* CdMnSe2 (R-3m), -1.5% uniaxial strain along [0001]: PBE cell volume per atom 22 Å3/atom
* Cd2SSe (P4/mmm): r2SCAN (remark: doubtful: the gap is so narrow that the bands may be crossed or inverted) calculated smallest valence-to-conduction band gap at the same k-point 1.081 eV
* SrPbAsBr (#25): GLLB-SC hole effective mass (harmonic mean over directions) 0.953 mₑ
* RuCoNi₃Al₅ (#38), +3% uniaxial strain along [010]: PBEsol magnetic moment per atom 0.1 μ_B/atom
* wurtzite GaP: PBE elastic stiffness c33 174.0 GPa, elastic stiffness c44 41.57 GPa, Poisson's ratio (Voigt–Reuss–Hill average) 0.227, Vickers hardness (empirical model) 7.632 GPa, polycrystalline P-wave velocity 5.976 km/s, aggregate shear-wave velocity VS 3.551 km/s [observed: GaP (F-43m): Poisson's ratio 0.31 (single crystal), Knoop hardness 9.45 GPa (25 g load, varies by ±1550 MPa with indenter orientation), longitudinal speed of sound 6.32 km/s (298 K), transverse speed of sound 3.75 km/s]
* HfRhGe (P-62m), -3% biaxial strain in the (0001) plane: r2SCAN electronic density of states near the Fermi level (within about 0.2 eV) 0.459 states/eV per atom, average in-plane stress (σxx + σyy)/2 (tensile > 0) -9.566 GPa
* Sr₂CaO₃ (#164), -2.4% biaxial strain in the (0001) plane: revPBE+D3 cell volume per atom 16 Å3/atom
* Sr₂CoVO₆ (#123): PET-OMat-S (machine-learned potential) elastic stiffness c44 91.60 GPa, Poisson's ratio (Voigt–Reuss–Hill average) 0.239, polycrystalline P-wave velocity 6.522 km/s, aggregate shear-wave velocity VS 3.822 km/s, Debye temperature derived from elastic moduli 553.6 K